At the DFT (r2SCAN) level, Rb2HgSnTe4 (space group I-42m) shows a calculated density of 4.500 g/cm3, a ⟨d_NN⟩ of 2.981 Å, a lattice constant a of 6.514 Å, a c lattice constant of 17.40 Å and a ⟨d_NN⟩ (Rb site, 4-fold coordination) of 3.555 Å.

At the PBEsol+DMFT level, CoHfP (space group P-62m) shows a largest screened d-shell local moment in the paramagnetic phase of 0.204 Bohr magnetons, a highest instantaneous on-site magnetic moment of the d electrons of 1.401 Bohr magnetons and a quasiparticle mass enhancement 1/Z of 1.331.